Computed values

(101) In5 Mg4 Zn1 surface in P4/mmm, d$_{slab}$ = 9.4 Å by HSE06 => D(E) averaged from about 0.2 eV below to about 0.2 eV above E$_{F}$ 0.315 states/eV per atom
(110) Bi2 Pd1 surface in Fm$\bar{3}$m, d$_{slab}$ = 11.9 Å by LDA => D(E) averaged from about 0.2 eV below to about 0.2 eV above E$_{F}$ 0.394 states/eV per atom
(11$\bar{2}$0) Al1 In3 P4 surface in R$\bar{3}$m, d$_{slab}$ = 5.7 Å by MS-PBEl => D(E) averaged from about 0.2 eV below to about 0.2 eV above E$_{F}$ 0.516 states/eV per atom
(010) Ge4 Ta3 Zr2 surface in P2$_{1}$/c, d$_{slab}$ = 6.9 Å by PBEsol => D(E) averaged from about 0.2 eV below to about 0.2 eV above E$_{F}$ 0.692 states/eV per atom
Ag5 Al3 in C2/m by r2SCAN => D(E) averaged from about 0.2 eV below to about 0.2 eV above E$_{F}$ 0.240 states/eV per atom
NbSnS2Se2 in C2/m by HSE06+D3(BJ) => D(E) averaged from about 0.2 eV below to about 0.2 eV above E$_{F}$ 0.270 states/eV per atom
Nb2O3 in C2/c, (110) surface, 8.8 Å film by r2SCAN => D(E) averaged from about 0.2 eV below to about 0.2 eV above E$_{F}$ 0.340 states/eV per atom
Sr2CaMg3 in P4/mmm by r2SCAN => D(E) averaged from about 0.2 eV below to about 0.2 eV above E$_{F}$ 0.849 states/eV per atom
Ba1 Cu1 O6 Te1 in P312 by SG4 => D(E) averaged from about 0.2 eV below to about 0.2 eV above E$_{F}$ 0.557 states/eV per atom
Sc3Ru2IrAl3 in P-62m, (10-10) surface, 5.9 Å film by N12 => D(E) averaged from about 0.2 eV below to about 0.2 eV above E$_{F}$ 0.599 states/eV per atom
(11$\bar{2}$0) Au3 In1 Sc4 surface in R$\bar{3}$m, d$_{slab}$ = 4.8 Å by PBEsol => D(E) averaged from about 0.2 eV below to about 0.2 eV above E$_{F}$ 1.082 states/eV per atom
(100) Ga1 Ni4 Pt4 surface in I4/mmm, d$_{slab}$ = 7.8 Å by LDA => D(E) averaged from about 0.2 eV below to about 0.2 eV above E$_{F}$ 1.583 states/eV per atom, spin polarisation in the vicinity of the Fermi level -35.04 %, max. atomic spin moment m$_{s}$ 0.460 μ_B
Mg3La4Y in P4/mmm, (110) surface, 10.9 Å film by HSE06 => D(E) averaged from about 0.2 eV below to about 0.2 eV above E$_{F}$ 0.909 states/eV per atom
(010) As1 Co1 Ni1 surface in Pnma, d$_{slab}$ = 7.0 Å by r2SCAN => D(E) averaged from about 0.2 eV below to about 0.2 eV above E$_{F}$ 0.682 states/eV per atom
(0001) Al2 Hf1 Sc4 surface in R$\bar{3}$m, d$_{slab}$ = 21.8 Å by MS1 => D(E) averaged from about 0.2 eV below to about 0.2 eV above E$_{F}$ 1.068 states/eV per atom
BaY2Ag3, (110) film, about 8 Å thick (on the ordered crystal's own axes), with Ca for the outermost Ba by r2SCAN => D(E) averaged from about 0.2 eV below to about 0.2 eV above E$_{F}$ 0.909 states/eV per atom